First-principles data

| compound | space group | functional | calculated min. direct gap [eV] |
|---|---|---|---|
| BiNaSeTe | R3m, #160 | mBJ | 1.905 |